| Compound | System | Theory | Remark | Result |
|---|---|---|---|---|
| single Cl-for-O substitution in an amorphous oxide with cation composition In:Ga:Zn = 3:1:1 | mean over sites | HSE06 (relaxed in HSE06) | a learned potential made the glass; not checked against measurements | reaction energy of filling the O vacancy (negative if favourable) (from ½Cl2, charge 0 when empty and +1 when filled, Fermi level at the conduction band minimum) -1.86 eV; reaction energy of filling the O vacancy (negative if favourable) (from ½Cl2, charge +2 when empty and +1 when filled, Fermi level at the conduction band minimum) -1.56 eV |
| F on O's site in amorphous Ga2O3 | at an O site originally bonded to Ga at 1.86 Å, Ga at 1.86 Å, Ga at 1.91 Å | HSE06 (relaxed in HSE06) | a learned potential made the glass; not checked against measurements; one site in one model | reaction energy of filling the O vacancy (negative if favourable) (from ½F2, charge 0 when empty and +1 when filled, Fermi level at the conduction band minimum) -3.36 eV; reaction energy of filling the O vacancy (negative if favourable) (from ½F2, charge +2 when empty and +1 when filled, Fermi level at the conduction band minimum) -6.25 eV |
| F occupying the oxygen site in a-InGaZnO4 | at an O site originally bonded to Zn at 1.92 Å, Zn at 1.95 Å, In at 2.09 Å, Zn at 2.22 Å | HISS | a learned potential made the glass; not checked against measurements; one site in one model | reaction energy of filling the O vacancy (negative if favourable) (from ½F2, charge 0 when empty and +1 when filled, Fermi level at the conduction band minimum) -4.58 eV; reaction energy of filling the O vacancy (negative if favourable) (from ½F2, charge +2 when empty and +1 when filled, Fermi level at the conduction band minimum) -5.67 eV |
| N on O's site in amorphous In-Ga-Zn oxide (In:Ga:Zn = 2:1:3) | at an O site originally bonded to Zn at 1.85 Å, Zn at 2.10 Å, In at 2.15 Å | HSE06 (relaxed in HSE06) | a learned potential made the glass; not checked against measurements, and a related check on crystals missed; one site in one model | reaction energy of filling the O vacancy (negative if favourable) (from ½N2, charge 0 when empty and -1 when filled, Fermi level at the conduction band minimum) 1.29 eV; reaction energy of filling the O vacancy (negative if favourable) (from ½N2, charge +2 when empty and -1 when filled, Fermi level at the conduction band minimum) 1.40 eV |
| F on O's site in amorphous In-Zn oxide (In:Zn = 2:1) | at an O site originally bonded to Zn at 1.87 Å, In at 2.04 Å, Zn at 2.05 Å | DD-PBE0 | a learned potential made the glass; not checked against measurements; one site in one model | reaction energy of filling the O vacancy (negative if favourable) (from ½F2, charge 0 when empty and +1 when filled, Fermi level at the conduction band minimum) -3.79 eV; reaction energy of filling the O vacancy (negative if favourable) (from ½F2, charge +2 when empty and +1 when filled, Fermi level at the conduction band minimum) -5.23 eV |
| one F atom replacing one O atom in amorphous In-Ga oxide (In:Ga atomic ratio 1:1) | at an O site originally bonded to Ga at 1.83 Å, In at 2.09 Å, In at 2.10 Å | HISS | a learned potential made the glass; not checked against measurements; one site in one model | reaction energy of filling the O vacancy (negative if favourable) (from ½F2, charge 0 when empty and +1 when filled, Fermi level at the conduction band minimum) -4.57 eV; reaction energy of filling the O vacancy (negative if favourable) (from ½F2, charge +2 when empty and +1 when filled, Fermi level at the conduction band minimum) -4.62 eV |
| F on O's site in amorphous In-Ga-Zn oxide (In:Ga:Zn = 2:1:2) | mean over sites | r²SCAN | a learned potential made the glass; not checked against measurements; the sites that gave a value needn't be typical | reaction energy of filling the O vacancy (negative if favourable) (from ½F2, charge 0 when empty and +1 when filled, Fermi level at the conduction band minimum) -4.88 eV |
| one N atom replacing one O atom in amorphous Ga-Zn oxide (Ga:Zn atomic ratio 1:1) | at an O site originally bonded to Ga at 1.91 Å, Zn at 1.98 Å, Zn at 2.00 Å, Zn at 2.02 Å | DD-PBE0 | a learned potential made the glass; not checked against measurements, and a related check on crystals missed; one site in one model | reaction energy of filling the O vacancy (negative if favourable) (from ½N2, charge 0 when empty and -1 when filled, Fermi level at the conduction band minimum) -0.91 eV; reaction energy of filling the O vacancy (negative if favourable) (from ½N2, charge +2 when empty and -1 when filled, Fermi level at the conduction band minimum) -1.20 eV |
| single N-for-O substitution in an amorphous oxide with cation composition In:Ga:Zn = 3:2:1 | mean over 3 sites with 2 In + 1 Ga + 1 Zn around the replaced O | HSE | a learned potential made the glass; not checked against measurements, and a related check on crystals missed | reaction energy of filling the O vacancy (negative if favourable) (from ½N2, charge 0 when empty and -1 when filled, Fermi level at the conduction band minimum) -0.23 eV |
| one F atom replacing one O atom in amorphous Ga-Zn oxide (Ga:Zn atomic ratio 2:1) | at an O site originally bonded to Ga at 1.80 Å, Ga at 1.84 Å, Zn at 2.13 Å | HSE | a learned potential made the glass; not checked against measurements; one site in one model | reaction energy of filling the O vacancy (negative if favourable) (from ½F2, charge 0 when empty and +1 when filled, Fermi level at the conduction band minimum) -3.34 eV; reaction energy of filling the O vacancy (negative if favourable) (from ½F2, charge +2 when empty and +1 when filled, Fermi level at the conduction band minimum) -4.30 eV |
| single N-for-O substitution in an amorphous oxide with cation composition In:Ga:Zn = 2:3:1 | mean over sites | DD-PBE0 | a learned potential made the glass; not checked against measurements, and a related check on crystals missed; the sites that gave a value needn't be typical | reaction energy of filling the O vacancy (negative if favourable) (from ½N2, charge 0 when empty and -1 when filled, Fermi level at the conduction band minimum) -0.37 eV; reaction energy of filling the O vacancy (negative if favourable) (from ½N2, charge +2 when empty and -1 when filled, Fermi level at the conduction band minimum) -1.57 eV |
| N on O's site in amorphous In-Zn oxide (In:Zn = 1:2) | at an O site originally bonded to In at 2.11 Å, In at 2.13 Å, In at 2.26 Å, In at 2.32 Å | HSE06 (relaxed in HSE06) | a learned potential made the glass; not checked against measurements, and a related check on crystals missed; one site in one model | reaction energy of filling the O vacancy (negative if favourable) (from ½N2, charge 0 when empty and -1 when filled, Fermi level at the conduction band minimum) 0.76 eV; reaction energy of filling the O vacancy (negative if favourable) (from ½N2, charge +2 when empty and -1 when filled, Fermi level at the conduction band minimum) 0.35 eV |
| one N atom replacing one O atom in amorphous Ga-Zn oxide (Ga:Zn atomic ratio 1:2) | at an O site originally bonded to Zn at 1.95 Å, Zn at 1.97 Å, Zn at 2.00 Å, Zn at 2.02 Å | HSE | a learned potential made the glass; not checked against measurements, and a related check on crystals missed; one site in one model | reaction energy of filling the O vacancy (negative if favourable) (from ½N2, charge 0 when empty and -1 when filled, Fermi level at the conduction band minimum) -0.01 eV; reaction energy of filling the O vacancy (negative if favourable) (from ½N2, charge +2 when empty and -1 when filled, Fermi level at the conduction band minimum) -0.49 eV |
| Cl occupying the oxygen site in a-In2O3 | at an O site originally bonded to In at 2.12 Å, In at 2.15 Å, In at 2.17 Å, In at 2.47 Å | HSE06 (relaxed in HSE06) | a learned potential made the glass; not checked against measurements; one site in one model | reaction energy of filling the O vacancy (negative if favourable) (from ½Cl2, charge 0 when empty and +1 when filled, Fermi level at the conduction band minimum) -2.04 eV; reaction energy of filling the O vacancy (negative if favourable) (from ½Cl2, charge +2 when empty and +1 when filled, Fermi level at the conduction band minimum) -1.31 eV |
| N on O's site in amorphous In-Zn oxide (In:Zn = 1:5) | at an O site originally bonded to Zn at 1.96 Å, Zn at 1.99 Å, Zn at 2.01 Å, Zn at 2.09 Å | HSE06 (relaxed in HSE06) | a learned potential made the glass; not checked against measurements, and a related check on crystals missed; one site in one model | reaction energy of filling the O vacancy (negative if favourable) (from ½N2, charge 0 when empty and -1 when filled, Fermi level at the conduction band minimum) 0.51 eV; reaction energy of filling the O vacancy (negative if favourable) (from ½N2, charge +2 when empty and -1 when filled, Fermi level at the conduction band minimum) 1.09 eV |
| single N-for-O substitution in an amorphous oxide with cation composition In:Ga:Zn = 10:1:1 | at an O site originally bonded to In at 2.09 Å, In at 2.15 Å, In at 2.26 Å, In at 2.42 Å | HSE06 (relaxed in HSE06) | a learned potential made the glass; not checked against measurements, and a related check on crystals missed; one site in one model | reaction energy of filling the O vacancy (negative if favourable) (from ½N2, charge 0 when empty and -1 when filled, Fermi level at the conduction band minimum) 0.92 eV; reaction energy of filling the O vacancy (negative if favourable) (from ½N2, charge +2 when empty and -1 when filled, Fermi level at the conduction band minimum) 1.04 eV |
| single N-for-O substitution in an amorphous oxide with cation composition In:Ga:Zn = 5:1:3 | at an O site originally bonded to Zn at 2.06 Å, In at 2.09 Å, In at 2.12 Å, In at 2.46 Å | r²SCAN | a learned potential made the glass; not checked against measurements, and a related check on crystals missed; one site in one model | reaction energy of filling the O vacancy (negative if favourable) (from ½N2, charge 0 when empty and -1 when filled, Fermi level at the conduction band minimum) 1.11 eV |
| N on O's site in amorphous In-Ga-Zn oxide (In:Ga:Zn = 1:4:1) | at an O site originally bonded to Ga at 1.82 Å, Zn at 1.96 Å, In at 2.08 Å | HSE06 (relaxed in HSE06) | a learned potential made the glass; not checked against measurements, and a related check on crystals missed; one site in one model | reaction energy of filling the O vacancy (negative if favourable) (from ½N2, charge 0 when empty and -1 when filled, Fermi level at the conduction band minimum) 0.66 eV; reaction energy of filling the O vacancy (negative if favourable) (from ½N2, charge +2 when empty and -1 when filled, Fermi level at the conduction band minimum) -1.10 eV |
| F on O's site in amorphous In-Ga-Zn oxide (In:Ga:Zn = 1:2:1) | at an O site originally bonded to Ga at 1.84 Å, Ga at 1.93 Å, In at 2.10 Å, Zn at 2.30 Å | r²SCAN | a learned potential made the glass; not checked against measurements; one site in one model | reaction energy of filling the O vacancy (negative if favourable) (from ½F2, charge 0 when empty and +1 when filled, Fermi level at the conduction band minimum) -4.09 eV; reaction energy of filling the O vacancy (negative if favourable) (from ½F2, charge +2 when empty and +1 when filled, Fermi level at the conduction band minimum) -4.32 eV |
| single Cl-for-O substitution in an amorphous oxide with cation composition In:Ga:Zn = 4:2:3 | at an O site originally bonded to Zn at 2.08 Å, In at 2.11 Å, In at 2.18 Å, In at 2.21 Å | HSE | a learned potential made the glass; not checked against measurements; one site in one model | reaction energy of filling the O vacancy (negative if favourable) (from ½Cl2, charge 0 when empty and +1 when filled, Fermi level at the conduction band minimum) -1.30 eV; reaction energy of filling the O vacancy (negative if favourable) (from ½Cl2, charge +2 when empty and +1 when filled, Fermi level at the conduction band minimum) -1.15 eV |
| single F-for-O substitution in an amorphous oxide with cation composition In:Ga:Zn = 2:1:1 | at an O site originally bonded to Ga at 1.87 Å, In at 2.05 Å, In at 2.14 Å | HSE06 (relaxed in HSE06) | a learned potential made the glass; not checked against measurements; one site in one model | reaction energy of filling the O vacancy (negative if favourable) (from ½F2, charge 0 when empty and +1 when filled, Fermi level at the conduction band minimum) -3.90 eV; reaction energy of filling the O vacancy (negative if favourable) (from ½F2, charge +2 when empty and +1 when filled, Fermi level at the conduction band minimum) -4.98 eV |
| one F atom replacing one O atom in amorphous Ga-Zn oxide (Ga:Zn atomic ratio 5:1) | at an O site originally bonded to Ga at 1.84 Å, Ga at 1.92 Å, Ga at 1.96 Å | HSE | a learned potential made the glass; not checked against measurements; one site in one model | reaction energy of filling the O vacancy (negative if favourable) (from ½F2, charge 0 when empty and +1 when filled, Fermi level at the conduction band minimum) -4.29 eV; reaction energy of filling the O vacancy (negative if favourable) (from ½F2, charge +2 when empty and +1 when filled, Fermi level at the conduction band minimum) -4.58 eV |
| N on O's site in amorphous In-Ga-Zn oxide (In:Ga:Zn = 4:1:1) | at an O site originally bonded to In at 2.14 Å, In at 2.18 Å, In at 2.24 Å, In at 2.40 Å | DD-PBE0 | a learned potential made the glass; not checked against measurements, and a related check on crystals missed; one site in one model | reaction energy of filling the O vacancy (negative if favourable) (from ½N2, charge 0 when empty and -1 when filled, Fermi level at the conduction band minimum) 0.54 eV; reaction energy of filling the O vacancy (negative if favourable) (from ½N2, charge +2 when empty and -1 when filled, Fermi level at the conduction band minimum) -0.52 eV |
| F on O's site in amorphous In-Ga oxide (In:Ga = 1:5) | at an O site originally bonded to Ga at 1.85 Å, Ga at 1.85 Å, Ga at 1.89 Å | r²SCAN | a learned potential made the glass; not checked against measurements; one site in one model | reaction energy of filling the O vacancy (negative if favourable) (from ½F2, charge 0 when empty and +1 when filled, Fermi level at the conduction band minimum) -4.45 eV; reaction energy of filling the O vacancy (negative if favourable) (from ½F2, charge +2 when empty and +1 when filled, Fermi level at the conduction band minimum) -4.73 eV |